DFT results

Formula; System; Method; Remark; C_Q(¹¹⁵In) [MHz]
amorphous ternary oxide containing indium and zinc in a mole ratio of 5 to 1; "In atom (bonded to 5 O; 3.93 Å from the defect) at interstitial H (charge +1; as a hydroxyl; nearest metals Zn at 2.4 Å, In at 2.7 Å, In at 2.8 Å, In at 3.0 Å and In at 3.5 Å)"; HSE06 on r²SCAN geometries; "such values missed their lab check, which had only other elements; a learned potential made the glass"; 263